Relaxed structures from a DFT study of a Si vacancy near the interface of nitrided SiO2 on Si0.75Ge0.25(110) strained to Si

They can include metastable forms and reference structures, such as a clean host or a free molecule. Learned potentials proposed many of the starting structures, and made any amorphous part.

A periodic cell (Ge48H8N16O136Si261), relaxed in HSE06:
469
Lattice="10.8886 11.5491 0 -10.8886 11.5491 0 -0.7137 -0.4219 31.6983" pbc="T T T"
Si 1.348 7.779 0.535
Si 1.355 19.328 0.532
Si 2.518 5.648 0.692
Si 2.521 17.194 0.692
Si -2.918 5.51 0.939
Si -4.185 7.491 0.921
Si 6.703 7.494 0.921
Si -8.071 9.545 0.896
Si 2.814 9.542 0.903
Si -4.348 11.334 0.938
Si 6.548 11.331 0.945
Si -3.143 13.318 0.872
Si 7.749 13.318 0.88
Si -2.921 17.061 0.94
Si -2.923 9.455 1.048
Si 7.973 9.453 1.046
Si -9.635 11.356 1.005
Si 1.252 11.355 1.013
Si 1.075 3.856 1.108
Si -8.532 13.44 1.076
Si 2.352 13.44 1.087
Si 1.071 15.406 1.107
Si 6.516 15.25 1.163
Si -4.375 15.251 1.157
Ge -0.087 7.611 2.634
Ge -0.086 19.159 2.627
Si -1.573 1.784 2.724
Si -1.579 13.332 2.72
Si -1.562 5.696 2.84
Si 3.781 5.726 2.755
Si -1.564 17.247 2.839
Si 3.784 17.274 2.75
Ge -5.572 7.537 2.877
Ge 5.314 7.539 2.875
Si -6.922 9.499 2.905
Si -1.533 9.518 2.916
Si 3.964 9.501 2.912
Si -5.66 11.43 2.89
Si -0.169 11.427 2.902
Si 5.229 11.431 2.892
Si 10.724 11.427 2.897
Si -7.096 13.296 2.94
Si 3.793 13.297 2.946
Si -1.529 21.067 2.914
Si -0.287 3.756 2.961
Ge -5.785 15.298 3.015
Si -0.293 15.305 2.958
Ge 5.106 15.298 3.02
Si 2.506 5.679 4.743
Si 1.142 7.571 4.744
Si -2.936 13.362 4.688
Si 7.958 13.362 4.692
Si 2.504 17.227 4.73
Si 1.141 19.12 4.735
Si 1.152 3.762 4.814
Si -2.89 5.686 4.797
Ge -8.363 9.499 4.812
Ge 2.524 9.502 4.82
Si -4.293 11.463 4.799
Si 6.596 11.465 4.801
Si -4.256 15.308 4.844
Si 1.149 15.31 4.808
Si 6.637 15.307 4.848
Si -2.896 17.236 4.792
Si -4.273 7.555 4.868
Si 6.612 7.557 4.865
Ge -2.908 9.508 4.864
Ge 7.978 9.509 4.857
Si -9.789 11.413 4.862
Si 1.096 11.415 4.866
Ge -8.412 13.337 4.896
Ge 2.474 13.338 4.899
Ge -1.594 1.793 6.699
Si -1.55 5.702 6.727
Si 3.895 5.663 6.688
Si -0.19 7.603 6.714
Ge -1.601 13.341 6.695
Si 3.899 17.211 6.664
Si -1.558 17.251 6.721
Si -0.197 19.153 6.7
Ge -0.172 3.765 6.785
Si -5.642 7.585 6.767
Si 5.242 7.588 6.764
Si -6.975 9.512 6.772
Si -1.56 9.497 6.828
Si 3.912 9.517 6.779
Si -5.594 11.413 6.771
Si -0.221 11.401 6.781
Si 5.293 11.417 6.772
Si 10.67 11.399 6.777
Ge -6.962 13.368 6.842
Ge 3.924 13.37 6.843
Si -5.593 15.322 6.767
Ge -0.182 15.314 6.774
Si 5.299 15.32 6.77
Si -1.563 21.049 6.819
Ge 2.538 17.22 8.645
Si 1.155 19.167 8.645
Ge -2.915 5.681 8.685
Ge 2.542 5.674 8.686
Si -4.308 7.617 8.714
Si 1.16 7.62 8.664
Si 6.572 7.621 8.708
Si -8.331 9.492 8.694
Si -2.91 9.506 8.75
Si 2.559 9.499 8.705
Si 7.971 9.512 8.737
Ge -9.716 11.438 8.717
Si -4.262 11.423 8.714
Ge 1.167 11.438 8.723
Si 6.627 11.434 8.714
Si -2.938 13.355 8.69
Si 7.96 13.359 8.695
Si -4.283 15.275 8.696
Si 1.17 15.27 8.735
Si 6.614 15.276 8.698
Ge -2.926 17.232 8.677
Si 1.179 3.72 8.751
Si -8.345 13.38 8.783
Si 2.536 13.384 8.781
Si -1.559 1.812 10.623
Si -0.139 7.64 10.645
Si 5.24 7.608 10.641
Si -1.571 13.351 10.617
Si -0.178 15.244 10.645
Ge -5.654 15.296 10.648
Si 3.897 17.253 10.606
Si -0.155 19.195 10.616
Si -1.543 21.079 10.646
Si -0.158 3.697 10.67
Ge -1.494 5.675 10.665
Si 3.891 5.706 10.668
Si -5.635 7.6 10.651
Si -7.031 9.474 10.655
Si -1.543 9.514 10.671
Si 3.859 9.492 10.667
Si -11.089 11.445 10.67
Ge -5.644 11.416 10.69
Si -0.209 11.439 10.677
Ge 5.247 11.439 10.692
Si -7.037 13.357 10.721
Si 3.848 13.371 10.715
Ge 5.249 15.296 10.654
Ge -1.507 17.228 10.656
Si -2.941 13.356 12.53
Ge 2.489 17.234 12.53
Si 1.169 3.705 12.607
Ge 2.52 5.679 12.642
Si -4.306 7.604 12.588
Si 1.151 7.635 12.621
Si 6.576 7.633 12.557
Si -8.355 9.523 12.596
Si 2.538 9.53 12.614
Ge 7.985 9.535 12.616
Si -9.711 11.431 12.581
Si 1.175 11.437 12.582
Si 7.997 13.376 12.562
Si -4.282 15.254 12.582
Si 1.144 15.251 12.579
Si 6.626 15.257 12.596
Ge -2.946 17.231 12.626
Si 1.124 19.194 12.591
Ge -2.91 5.673 12.651
Ge -2.878 9.503 12.666
Si -4.272 11.448 12.669
Si 6.622 11.488 12.671
Si -8.35 13.339 12.671
Si 2.527 13.348 12.659
Ge -1.529 1.859 14.53
Si -5.616 7.659 14.519
Si 5.3 7.679 14.495
Si -6.974 9.568 14.513
Si 3.909 9.576 14.539
Ge -11.073 11.394 14.542
Ge -0.194 11.425 14.538
Ge -1.632 13.372 14.512
Si -5.64 15.236 14.473
Si 5.247 15.231 14.48
Si -0.248 15.308 14.463
Ge 3.945 17.218 14.482
Si -0.228 19.153 14.534
Si -0.103 3.795 14.563
Si -1.493 5.668 14.578
Ge 3.983 5.698 14.626
Si -0.119 7.561 14.608
Si -5.583 11.44 14.641
Si 5.299 11.447 14.637
Si -7.003 13.325 14.627
Si 3.88 13.327 14.609
Si -1.57 17.231 14.574
Si -1.596 21.04 14.615
Si -1.508 9.459 14.651
Si 1.129 15.29 16.323
Si 1.385 3.96 16.382
Si -4.216 7.674 16.407
Si -8.294 9.614 16.444
Si -4.405 15.258 16.427
Si 6.547 15.253 16.396
Si 2.504 17.164 16.355
Ge 1.282 19.188 16.393
Ge -2.966 5.661 16.48
Ge 1.47 7.539 16.463
Si 6.581 7.666 16.454
Si 2.544 9.663 16.457
Si -9.76 11.444 16.521
Si 1.083 11.469 16.536
Ge 7.935 13.344 16.509
Si -8.486 13.406 16.485
Ge -2.995 13.358 16.545
Si 2.436 13.383 16.494
Ge -3.03 17.212 16.494
Si -2.789 9.512 16.627
Si 8.026 9.506 16.609
Si -4.287 11.337 16.664
Si 6.581 11.366 16.664
Si 3.143 5.788 16.868
Si 4.787 7.433 17.925
Si -0.097 3.805 18.15
O 3.756 4.751 18.079
Si -5.669 7.55 18.192
Si -5.902 15.219 18.23
Si -0.15 15.34 18.247
Si 3.922 17.181 18.166
Si -1.445 17.26 18.247
Si -1.409 5.716 18.257
Si 0.051 7.511 18.339
Si 5.209 15.258 18.291
Si -0.023 19.084 18.349
Si -1.497 1.918 18.37
Si -7.095 9.356 18.448
Si 3.769 9.432 18.431
Si -7.183 13.214 18.41
Si 3.743 13.33 18.436
Si -1.546 13.445 18.426
Si -0.237 -0.041 18.466
Si -5.8 11.39 18.538
Si -0.259 11.498 18.513
Si -1.402 20.988 18.502
Si -1.379 9.38 18.581
Si 5.077 11.45 18.556
O 0.907 4.002 19.47
O 5.276 7.045 19.487
O 6.322 15.536 19.51
O 0.928 15.57 19.491
O -4.869 15.654 19.465
H -2.288 2.02 19.63
O -8.168 8.911 19.64
O 3.19 17.407 19.626
O -4.924 7.447 19.654
O 2.786 8.901 19.698
H -2.379 13.538 19.658
O -10.223 11.752 19.825
O 0.711 11.788 19.812
O -1.779 5.909 19.882
O -1.824 17.424 19.864
O -2.272 20.735 19.883
N 0.718 7.052 19.974
O -2.245 9.037 19.951
N 0.61 18.672 19.974
O -5.262 11.937 20.061
O 5.613 11.96 20.087
N -7.761 12.866 20.087
N 3.146 12.971 20.1
Si 1.838 8.096 20.737
Si 1.839 19.62 20.734
Si -9.261 12.551 20.827
Si 1.639 12.629 20.822
Si -0.589 6.328 20.922
Si -0.657 17.903 20.911
Si 5.727 7.102 21.012
Si -6.311 12.767 21.022
Si 4.598 12.844 21.041
Si 0.965 3.889 21.06
Si -5.004 15.518 21.066
Si 1.033 15.502 21.108
Si 5.989 15.578 21.099
Si -4.962 7.123 21.228
Si 3.444 17.241 21.217
O -3.616 18.898 21.21
O 4.935 14.397 21.332
Si -2.472 20.039 21.324
O 0.872 13.926 21.45
O -6.029 14.336 21.357
O 0.899 2.335 21.452
O 2.484 4.439 21.476
N -5.7 5.544 21.508
Si -2.34 8.452 21.461
O 1.113 9.237 21.626
O 2.498 15.993 21.636
N -5.775 17.05 21.603
O 1.091 20.764 21.618
Si 3.445 5.652 21.664
O -3.45 7.306 21.701
N -0.225 4.875 21.806
O -3.622 15.06 21.781
N -0.231 16.474 21.799
O -1.238 19.119 21.833
O -3.568 3.545 21.904
N 2.815 7.172 21.95
O -1.037 7.566 21.873
O 5.115 8.304 21.927
N 2.831 18.72 21.881
O -5.727 8.287 22.061
O -8.953 11.661 22.124
O 1.951 11.705 22.101
O 8.075 9.697 22.323
O -2.588 9.748 22.371
O -6.229 12.129 22.498
O 4.652 12.214 22.525
O -2.655 12.449 22.478
O 8.204 12.423 22.511
Si -9.177 10.2 22.73
Si 1.72 10.259 22.718
Si 3.873 8.221 22.948
Si -3.116 13.966 22.908
Si -7.065 8.131 22.954
Si 7.794 13.951 22.977
O -7.773 9.556 23.207
O 3.138 9.617 23.184
Si -2.827 11.028 23.299
Si 7.986 10.981 23.285
Si -0.9 16.067 23.341
Si -0.894 4.485 23.366
O -1.71 3.071 23.532
O -1.77 14.68 23.474
O -1.919 17.219 23.843
O -1.92 5.63 23.855
O -4.321 11.049 23.932
Si -5.376 12.282 23.865
Si 5.496 12.315 23.903
O 6.48 13.648 23.938
O -4.435 13.651 23.857
O -10.168 10.347 23.958
O 0.743 10.392 23.956
O 6.509 11.045 23.957
O 0.466 4.472 24.264
O 0.433 15.994 24.269
O -6.647 7.588 24.426
O 4.313 7.657 24.389
O 9.066 10.762 24.454
O -1.781 10.89 24.511
O -4.149 6.822 24.735
O -4.135 18.376 24.725
Si -0.322 10.612 25.12
O -6.457 12.214 25.076
O 4.407 12.227 25.108
Si -0.363 22.112 25.098
Si -2.746 6.129 25.163
Si -2.737 17.67 25.167
Si -5.573 6.993 25.484
Si 5.343 7.018 25.483
O 0.774 6.799 25.629
Si 0.898 16.7 25.641
O 0.758 18.334 25.615
Si 0.899 5.166 25.654
O -0.015 0.361 25.93
O -6.118 5.551 25.905
O 4.726 5.594 25.861
O -1.854 7.259 25.89
O -1.867 18.779 25.94
O 2.37 4.614 26.046
O -0.246 9.283 26.044
O 0.059 11.932 25.976
O 2.369 16.16 26.049
H -3.042 16.514 26.018
H -3.026 4.996 26.052
O -0.271 20.812 26.06
Si -0.391 7.706 26.37
Si -0.392 19.232 26.382
O 4.996 10.145 26.542
O -5.861 10.168 26.545
Si -6.74 11.496 26.503
Si 4.14 11.492 26.527
O -0.257 4.719 26.69
O -0.254 16.262 26.692
Si 3.803 4.726 26.834
Si 3.803 16.245 26.836
O -5.356 7.763 26.903
O 5.553 7.762 26.909
O -8.256 11.037 26.901
O 2.623 11.045 26.933
O -6.21 14.927 27.062
O 4.65 14.876 27.063
Si -0.443 0.768 27.434
Si -0.426 12.326 27.467
O -1.909 11.679 27.603
O 8.959 11.689 27.61
O -0.439 2.348 27.692
Si -5.254 9.184 27.657
Si 5.628 9.189 27.665
O -6.212 12.441 27.684
O 4.704 12.402 27.721
O -0.442 13.903 27.726
O -3.723 9.643 27.896
O 7.152 9.659 27.898
O -0.291 7.464 27.964
O -0.266 18.99 27.974
Si -0.189 3.894 28.062
Si -0.189 15.454 28.072
O 3.534 5.371 28.295
Si -8.972 10.714 28.336
Si -6.043 13.9 28.31
Si 4.845 13.876 28.324
O 3.544 16.889 28.302
Si 1.91 10.717 28.367
O -10.261 11.667 28.465
O 0.628 11.676 28.515
O -9.384 9.175 28.601
O 1.494 9.176 28.613
Si -2.677 10.652 28.587
Si 8.206 10.656 28.596
O 1.266 4.146 28.694
O 1.262 15.705 28.709
O -1.276 4.507 29.085
O -6.075 9.216 29.08
O 4.807 9.208 29.087
O -1.281 16.07 29.089
Si 0.678 7.883 29.185
O -4.692 13.839 29.191
O 6.201 13.839 29.202
Si 0.702 19.428 29.186
Si 2.297 5.214 29.345
O -1.532 9.743 29.265
O -7.245 14.309 29.288
O 3.642 14.281 29.303
O -1.536 21.287 29.258
Si 2.309 16.76 29.351
O 1.718 6.699 29.475
O -7.914 11.044 29.533
O 1.753 18.256 29.487
O 2.973 11.037 29.56
O 7.437 11.545 29.699
O -3.453 11.551 29.678
O -2.291 2.383 30.015
O -2.299 13.941 30.012
Si -3.639 13.078 30.193
Si 7.253 13.076 30.203
Si -6.885 10.006 30.263
Si 4.006 9.996 30.278
Si -1.751 3.829 30.471
Si -1.755 15.385 30.472
N -0.1 8.04 30.726
H -8.186 12.541 30.719
H 2.705 12.534 30.737
N -0.088 19.589 30.72
Si -1.205 9.357 30.793
Si -7.458 14.668 30.85
Si -1.199 20.901 30.785
N 2.638 4.658 30.93
Si 3.433 14.659 30.859
N 2.644 16.2 30.937
O -2.794 4.802 31.227
O -5.906 10.874 31.204
O 4.99 10.864 31.212
O -2.797 16.357 31.229
O -7.769 9.076 31.26
O 3.124 9.064 31.274
O -0.501 3.504 31.412
H -5.79 7.114 31.426
H 5.102 7.118 31.423
N -8.267 13.293 31.395
N 2.624 13.287 31.412
O -0.506 15.052 31.411
O -2.594 8.953 31.478
O -0.553 10.671 31.489
O -6.016 14.908 31.511
O 4.876 14.901 31.516
O -2.585 20.495 31.477
O -0.549 22.219 31.479

A periodic cell (Ge48H8N16O136Si261, charge -1, net moment 1 μB), relaxed in HSE06:
469
Lattice="10.8886 11.5491 0 -10.8886 11.5491 0 -0.7137 -0.4219 31.6983" pbc="T T T"
Si 1.349 7.778 0.528
Si 1.354 19.33 0.524
Si 2.517 5.644 0.688
Si 2.519 17.196 0.692
Si -2.915 5.504 0.942
Si -4.183 7.484 0.927
Si 6.702 7.486 0.926
Si -8.068 9.544 0.889
Si 2.817 9.538 0.898
Si -4.342 11.326 0.942
Si 6.548 11.328 0.943
Si -3.142 13.313 0.873
Si 7.752 13.314 0.872
Si -2.924 17.054 0.948
Si 7.972 9.448 1.044
Si -9.636 11.352 1.008
Si 1.254 11.351 1.015
Si 1.074 3.851 1.109
Si -2.919 9.448 1.054
Si -8.531 13.436 1.082
Si 2.354 13.439 1.086
Si 1.071 15.404 1.111
Si -4.378 15.243 1.161
Si 6.517 15.244 1.162
Ge -0.085 7.599 2.635
Ge -0.086 19.15 2.626
Si -1.577 1.772 2.722
Si -1.577 13.322 2.722
Si -1.562 5.685 2.845
Si 3.779 5.715 2.752
Si -1.565 17.237 2.845
Si 3.783 17.264 2.752
Ge -5.571 7.525 2.882
Ge 5.313 7.526 2.88
Si -6.922 9.488 2.902
Si -1.53 9.506 2.923
Si 3.962 9.488 2.911
Si -5.656 11.418 2.893
Si -0.166 11.416 2.907
Si 5.229 11.418 2.892
Si 10.722 11.415 2.9
Si -7.095 13.281 2.943
Si 3.794 13.286 2.946
Si -1.533 21.056 2.915
Si -0.289 3.744 2.961
Ge -5.787 15.285 3.018
Si -0.292 15.295 2.962
Ge 5.108 15.287 3.022
Si 2.506 5.661 4.738
Si 1.141 7.553 4.748
Si -2.933 13.344 4.692
Si 7.954 13.343 4.69
Si 2.505 17.212 4.733
Si 1.14 19.105 4.736
Si 1.152 3.743 4.811
Si -2.89 5.669 4.803
Ge -8.362 9.483 4.811
Ge 2.524 9.483 4.821
Si -4.29 11.445 4.804
Si 6.592 11.447 4.803
Si -4.256 15.289 4.847
Si 1.149 15.295 4.813
Si -2.897 17.22 4.799
Si -4.272 7.54 4.874
Si 6.609 7.54 4.873
Ge -2.904 9.491 4.872
Ge 7.976 9.492 4.861
Si -9.792 11.395 4.864
Si 1.098 11.398 4.872
Ge -8.412 13.318 4.898
Ge 2.475 13.323 4.901
Si 6.635 15.291 4.853
Ge -1.599 1.768 6.696
Si 3.893 5.637 6.68
Si -1.549 5.678 6.732
Si -0.188 7.579 6.724
Ge -1.596 13.317 6.7
Si -1.558 17.231 6.728
Si 3.897 17.191 6.671
Si -0.198 19.132 6.703
Ge -0.173 3.738 6.779
Si -5.642 7.565 6.774
Si 5.239 7.563 6.775
Si -6.976 9.491 6.774
Si -1.555 9.474 6.838
Si 3.907 9.491 6.785
Si -5.591 11.389 6.776
Si -0.216 11.379 6.79
Si 5.287 11.393 6.775
Ge -6.965 13.34 6.845
Ge 3.921 13.35 6.85
Si -5.594 15.295 6.768
Ge -0.18 15.294 6.781
Si 5.296 15.3 6.776
Si -1.567 21.026 6.825
Si -0.222 22.924 6.78
Si 1.177 3.684 8.742
Ge 2.54 5.638 8.673
Ge -2.913 5.656 8.692
Si -4.305 7.592 8.72
Si 1.16 7.587 8.678
Si 6.567 7.591 8.724
Si -8.332 9.465 8.698
Si 2.555 9.468 8.713
Si 7.963 9.481 8.743
Ge -9.728 11.403 8.727
Si -4.255 11.394 8.719
Ge 1.168 11.412 8.738
Si 6.616 11.402 8.717
Si -2.931 13.326 8.696
Si 7.949 13.326 8.688
Si -4.278 15.243 8.692
Si 1.168 15.248 8.747
Si 6.612 15.251 8.704
Ge -2.927 17.205 8.685
Ge 2.537 17.198 8.654
Si 1.15 19.143 8.652
Si -2.903 9.478 8.763
Si -8.346 13.341 8.789
Si 2.535 13.362 8.792
Si -1.574 1.771 10.614
Si -0.173 3.653 10.647
Si 3.893 5.661 10.643
Si -1.571 13.322 10.632
Ge -5.644 15.257 10.639
Si 3.901 17.228 10.615
Si -0.167 19.164 10.622
Ge -1.492 5.644 10.671
Si -5.625 7.573 10.661
Si -0.132 7.605 10.669
Si 5.234 7.566 10.659
Si -7.024 9.444 10.655
Si -1.532 9.478 10.687
Si 3.851 9.452 10.677
Si -11.113 11.398 10.679
Ge -5.621 11.375 10.704
Si -0.206 11.41 10.696
Ge 5.233 11.401 10.694
Si -7.024 13.316 10.72
Si 3.85 13.345 10.726
Si -0.182 15.217 10.659
Ge 5.253 15.273 10.666
Ge -1.519 17.198 10.673
Si -1.579 21.031 10.673
Si 7.97 13.329 12.544
Ge 2.492 17.208 12.538
Si 1.158 3.669 12.567
Ge 2.535 5.625 12.605
Si -4.293 7.574 12.602
Si 1.175 7.582 12.643
Si 6.497 7.552 12.63
Si -8.355 9.492 12.591
Si 2.54 9.494 12.631
Ge 7.928 9.465 12.649
Si -9.711 11.4 12.57
Si 1.182 11.405 12.602
Si -2.939 13.325 12.551
Si -4.302 15.217 12.594
Si 1.148 15.224 12.589
Si 6.632 15.231 12.61
Ge -2.965 17.191 12.645
Si 1.121 19.165 12.591
Ge -2.893 5.649 12.67
Ge -2.822 9.441 12.712
Si -4.233 11.393 12.686
Si 6.599 11.444 12.675
Si -8.354 13.308 12.654
Si 2.531 13.32 12.672
Si -5.712 15.23 14.446
Ge -1.563 1.804 14.502
Si -0.142 3.723 14.507
Si -5.607 7.63 14.531
Si -6.97 9.536 14.505
Ge -11.077 11.365 14.524
Ge -1.621 13.336 14.532
Si 5.25 15.203 14.494
Si -0.244 15.279 14.473
Ge 3.947 17.191 14.492
Si -0.235 19.124 14.53
Si -1.461 5.64 14.596
Si 5.15 7.522 14.557
Si 3.916 9.521 14.555
Si -5.575 11.402 14.628
Ge -0.167 11.384 14.575
Si -6.997 13.274 14.601
Si 3.88 13.298 14.626
Si -1.572 17.198 14.584
Si -1.594 21.018 14.611
Si 0.03 7.455 14.713
Si -1.416 9.375 14.709
Si 5.296 11.411 14.656
Ge 3.671 5.523 14.786
Si 1.409 3.91 16.231
Si 1.12 15.261 16.343
Si -4.194 7.664 16.414
Si 6.613 7.672 16.388
Si -8.306 9.598 16.421
Si -8.504 13.361 16.433
Si -4.446 15.265 16.373
Si 6.56 15.25 16.405
Si 2.498 17.14 16.361
Ge 1.277 19.167 16.383
Ge -2.94 5.649 16.494
Si 2.611 9.573 16.5
Si -9.793 11.405 16.52
Si 2.436 13.348 16.514
Ge 7.953 13.346 16.512
Ge -3.016 13.374 16.547
Ge -3.034 17.198 16.506
Si -2.78 9.515 16.632
Si 8.042 9.511 16.606
Si 1.123 11.395 16.574
Ge 1.688 7.349 16.669
Si -4.288 11.344 16.651
Si 6.593 11.369 16.678
Si 3.533 5.915 17.953
Si 0.008 3.877 18.124
Si -5.989 15.406 18.123
Si -5.669 7.598 18.183
Si 5.144 7.621 18.158
Si 3.928 17.218 18.162
Si -1.424 1.976 18.332
Si -1.38 5.743 18.271
Si 5.217 15.294 18.297
Si -0.164 15.354 18.271
Si -1.461 17.282 18.28
Si -0.024 19.097 18.341
Si 0.067 7.548 18.369
Si -7.091 9.419 18.418
Si -7.222 13.34 18.376
Si 3.75 13.367 18.45
Si -1.554 13.452 18.425
Si -0.258 -0.04 18.487
Si 3.816 9.479 18.501
Si -5.825 11.488 18.505
Si -0.247 11.515 18.528
Si -1.375 9.409 18.578
Si 5.098 11.502 18.579
Si -1.437 20.97 18.554
O -4.924 15.749 19.375
O 0.973 4.043 19.467
O 0.935 15.571 19.498
O 6.32 15.575 19.522
H -2.211 2.136 19.59
O 3.195 5.958 19.584
O 5.883 7.376 19.604
O -8.144 8.939 19.612
O 3.199 17.427 19.624
O -4.953 7.497 19.659
O 2.74 8.994 19.68
H -2.384 13.518 19.659
O -10.217 11.77 19.82
O 0.709 11.834 19.83
O -1.781 5.932 19.885
O -2.226 9.043 19.948
O -1.823 17.503 19.897
N 0.643 18.69 19.95
O -2.298 20.634 19.927
N 0.648 7.154 20.009
O -5.281 11.988 20.03
N -7.774 12.936 20.044
O 5.644 12.032 20.098
N 3.155 12.999 20.111
Si 1.855 19.661 20.707
Si 1.838 8.149 20.756
Si -9.266 12.611 20.807
Si 1.652 12.651 20.845
Si -0.603 6.372 20.945
Si -0.613 17.944 20.92
Si -6.318 12.848 20.982
Si -5.031 15.636 20.996
Si 1.036 3.956 21.082
Si 4.609 12.892 21.053
Si 1.045 15.522 21.118
Si 5.987 15.624 21.112
Si 3.402 5.763 21.181
Si 5.879 7.145 21.194
Si -4.978 7.176 21.232
Si 3.445 17.278 21.217
O -6.018 14.407 21.269
O 4.927 14.448 21.348
O 0.886 2.382 21.424
Si -2.387 20.047 21.439
N -5.704 5.592 21.515
Si -2.343 8.49 21.469
O 0.891 13.952 21.477
N -5.763 17.139 21.529
O 2.49 4.49 21.592
O 1.09 9.307 21.62
O 2.505 16.028 21.642
O -3.497 18.895 21.65
O 1.115 20.824 21.57
O -3.469 7.357 21.699
O -3.638 15.125 21.697
N -0.226 4.908 21.796
N -0.215 16.502 21.795
O -3.574 3.593 21.921
N 2.805 7.226 21.896
O -1.071 7.59 21.922
N 2.827 18.762 21.87
O -1.087 19.176 21.871
O 5.136 8.336 22.015
O -5.741 8.339 22.069
O -8.93 11.711 22.097
O 1.973 11.735 22.125
O -2.605 9.807 22.347
O 8.239 9.791 22.35
O -2.685 12.514 22.424
O -6.249 12.212 22.464
O 4.663 12.254 22.53
O 8.227 12.484 22.529
Si -9.181 10.255 22.698
Si 1.729 10.279 22.732
Si -3.153 14.039 22.835
Si 3.822 8.182 22.944
Si -3.089 2.454 22.993
Si -7.081 8.173 22.954
O -7.799 9.592 23.22
O 3.124 9.612 23.207
Si 8.027 11.049 23.314
Si -2.839 11.101 23.259
Si -0.911 16.103 23.327
Si -0.883 4.528 23.353
O -1.805 14.734 23.428
O -1.711 3.122 23.55
O -1.918 5.669 23.846
Si -5.391 12.352 23.828
O -4.458 13.724 23.806
O -1.905 17.268 23.843
O -10.209 10.409 23.9
O -4.333 11.121 23.896
O 6.531 11.078 23.942
Si 5.511 12.341 23.904
O 0.746 10.429 23.969
O 6.485 13.683 23.95
O 0.459 4.504 24.274
O 0.414 15.996 24.27
O -6.664 7.616 24.423
O 4.256 7.643 24.414
O 9.059 10.857 24.534
O -1.787 10.971 24.47
O -4.165 6.835 24.722
O -4.143 18.42 24.729
Si -2.757 6.144 25.149
Si -0.343 10.651 25.102
O -6.454 12.25 25.06
O 4.421 12.248 25.109
Si -0.345 22.156 25.096
Si -2.743 17.719 25.155
Si -5.586 7.01 25.471
Si 5.32 7.031 25.472
Si 0.901 5.208 25.648
O 0.751 6.841 25.625
Si 0.885 16.705 25.636
O 0.757 18.34 25.605
O 0.042 0.384 25.946
O -6.139 5.571 25.892
O 4.77 5.59 25.891
O -1.885 7.27 25.906
O -1.864 18.828 25.929
H -3.042 5.001 26.025
O -0.31 9.318 26.029
O 0.046 11.958 25.979
O 2.355 16.162 26.049
H -3.033 16.562 26.011
O -0.228 20.835 26.031
O 2.371 4.669 26.061
Si -0.42 7.738 26.36
Si -0.381 19.259 26.362
O -5.856 10.182 26.519
O 5.01 10.171 26.544
Si -6.726 11.518 26.482
Si 4.143 11.508 26.522
O -0.244 4.756 26.702
O -0.26 16.276 26.698
Si 3.809 4.741 26.835
Si 3.792 16.26 26.828
O -5.364 7.776 26.894
O 5.536 7.777 26.906
O -8.24 11.058 26.901
O 2.627 11.055 26.929
O -6.231 14.922 27.062
O 4.648 14.897 27.061
Si -0.423 0.788 27.438
Si -0.429 12.339 27.472
Si -5.257 9.2 27.639
O -1.914 11.697 27.615
O 8.984 11.693 27.604
O -0.444 2.368 27.691
Si 5.632 9.198 27.656
O -6.185 12.441 27.677
O 4.691 12.421 27.721
O -0.44 13.915 27.742
O -3.726 9.656 27.888
O 7.161 9.664 27.892
O -0.306 7.501 27.958
O -0.253 19.02 27.957
Si -0.18 3.913 28.059
Si -0.193 15.468 28.076
O 3.55 5.369 28.31
Si -8.958 10.738 28.335
Si -6.044 13.902 28.306
Si 4.839 13.894 28.32
O 3.539 16.904 28.297
Si 1.913 10.725 28.361
O -10.243 11.695 28.479
O 0.628 11.679 28.514
O -9.375 9.199 28.604
O 1.503 9.182 28.612
Si -2.683 10.662 28.587
Si 8.214 10.665 28.582
O 1.276 4.137 28.699
O 1.256 15.723 28.716
O -1.261 4.523 29.094
O -6.078 9.23 29.065
O 4.815 9.222 29.084
O -1.285 16.079 29.098
Si 0.676 7.89 29.174
O -4.692 13.853 29.194
O 6.194 13.853 29.202
Si 0.708 19.448 29.176
Si 2.302 5.214 29.341
O -1.542 9.753 29.271
O -7.245 14.292 29.294
O 3.637 14.299 29.301
Si 2.308 16.776 29.35
O -1.533 21.298 29.259
O 1.705 6.694 29.46
O -7.902 11.062 29.537
O 1.756 18.274 29.486
O 2.971 11.044 29.56
O -3.466 11.555 29.679
O 7.438 11.558 29.678
O -2.296 2.396 30.003
O -2.3 13.941 30.017
Si -3.645 13.083 30.192
Si 7.251 13.084 30.191
Si -6.88 10.012 30.257
Si 4.007 10.003 30.273
Si -1.745 3.834 30.47
Si -1.756 15.385 30.476
N -0.098 8.044 30.72
H -8.187 12.542 30.723
H 2.702 12.542 30.731
N -0.087 19.596 30.713
Si -1.206 9.357 30.793
Si -1.201 20.905 30.783
N 2.639 4.659 30.93
Si -7.459 14.666 30.851
Si 3.428 14.668 30.858
N 2.644 16.212 30.936
O -2.786 4.804 31.233
O -5.898 10.866 31.207
O 4.988 10.87 31.212
O -2.798 16.353 31.238
O -7.768 9.08 31.252
O 3.129 9.066 31.27
O -0.504 3.487 31.415
H -5.788 7.109 31.432
H 5.098 7.106 31.43
N -8.267 13.292 31.402
N 2.617 13.295 31.407
O -0.507 15.05 31.416
O -2.59 8.944 31.486
O -0.556 10.67 31.495
O -6.018 14.906 31.515
O 4.87 14.904 31.521
O -2.586 20.493 31.476
O -0.554 22.22 31.485
